Q: What does GGA-PBEsol give for Si substituting for In in In2Ga5Sb7 (space group P1) (1 in 4)?
A: The lattice constant a is 6.213 Å, the lattice constant b is 7.634 Å, the lattice constant c is 9.825 Å, the mean distance from the doped site to its 4 nearest neighbours is 2.634 Å and the change in volume per atom is -0.888 %.

Task: estimate the r²SCAN+D3(BJ) result for Au substituting for Ta (site 1 of 2) in 4Hb-TaS2 (space group P63/mmc) (1 in 12).
Answer: lattice constant a 3.361 Å, lattice constant c 23.79 Å, mean distance from the doped site to its 6 nearest neighbours 2.582 Å and change in volume per atom 1.621 %

Task: estimate the HSE result for Cd3SSeTe (space group Pm).
Answer: lattice constant a 7.575 Å, lattice constant b 4.384 Å and lattice constant c 10.73 Å

Task: estimate the r²SCAN result for Sc3GaO (space group Pmmm).
Answer: lattice constant a 3.298 Å, lattice constant b 4.211 Å, lattice constant c 6.043 Å, density 4.363 g/cm³, mean distance to the nearest neighbour 2.345 Å and mean distance from Ga to its 16 nearest neighbours 3.243 Å

Q: What does r²SCAN give for Na incorporated on the Y sublattice (Na_Y) in fergusonite YVO4 (substitution level 1/4)?
A: The lattice constant a is 7.130 Å, the lattice constant b is 11.26 Å, the lattice constant c is 5.034 Å, the mean distance from the doped site to its 8 nearest neighbours is 2.461 Å and the change in volume per atom is 1.185 %.

Task: estimate the r²SCAN result for N incorporated on the Se sublattice (NSe) in Cu2CdSiSe4 (space group I-42m) (substitution level 1/16).
Answer: lattice constant a 5.650 Å, lattice constant c 10.83 Å, mean distance from the doped site to its 4 nearest neighbours 1.955 Å and change in volume per atom -3.611 %

Task: estimate the HSE result for Ge incorporated on the Al sublattice (GeAl) in BeLa3AlS7 (space group P6_3) (substitution level 1/4).
Answer: lattice constant a 10.16 Å, lattice constant c 6.030 Å, mean distance from the doped site to its 6 nearest neighbours 2.514 Å and change in volume per atom 0.579 %

Task: estimate the r²SCAN result for Pd8Cu2In (space group C2/m).
Answer: lattice constant a 13.85 Å, lattice constant b 3.937 Å, lattice constant c 6.223 Å, density 11.20 g/cm³, mean distance to the nearest neighbour 2.668 Å and β of the conventional cell 107.2 °

Q: What does r²SCAN give for Mg2Pb5S5Se2 (space group Cm)?
A: The lattice constant a is 7.098 Å, the lattice constant b is 4.098 Å and the lattice constant c is 24.02 Å.

Q: What does r²SCAN give for Ta5CN4 (space group P-6m2)?
A: The lattice constant a is 2.957 Å and the lattice constant c is 14.39 Å.

Task: estimate the r²SCAN+D3(BJ) result for S incorporated on the Se sublattice (SSe) (site 3 of 7) in ordered NbWSe3.5Te0.5 (space group P1) (substitution level 1/14).
Answer: lattice constant a 3.403 Å, lattice constant b 5.895 Å, lattice constant c 13.46 Å, mean distance from the doped site to its 3 nearest neighbours 2.439 Å and change in volume per atom -0.707 %

Task: estimate the r²SCAN+D3(BJ) result for TaW3S4Se4 (space group Pmm2).
Answer: lattice constant a 3.274 Å, lattice constant b 12.68 Å and lattice constant c 5.671 Å

Q: What does r²SCAN give for Sb incorporated on the Ta sublattice (SbTa) (site 1 of 2) in Ta3PbS6 (space group P6_3/mcm) (substitution level 1/12)?
A: The lattice constant a is 5.867 Å, the lattice constant c is 14.80 Å, the mean distance from the doped site to its 6 nearest neighbours is 2.723 Å and the change in volume per atom is 1.113 %.

Q: What does GGA-PBEsol give for Ru substituting for Fe in Ti2FeIr (space group Fm-3m) (1 in 8)?
A: The lattice constant a is 6.046 Å, the mean distance from the doped site to its 8 nearest neighbours is 2.647 Å and the change in volume per atom is 0.676 %.

Q: What does HSE give for K2LiBO3 (space group P1)?
A: The lattice constant a is 8.724 Å, the lattice constant b is 6.102 Å and the lattice constant c is 7.377 Å.

Q: What does GGA-PBEsol give for Bi substituting for Ir in IrAl3 (space group P63/mmc) (5.56% Bi)?
A: The lattice constant a is 4.293 Å, the lattice constant c is 7.778 Å, the mean distance from the doped site to its 11 nearest neighbours is 2.963 Å and the change in volume per atom is 1.745 %.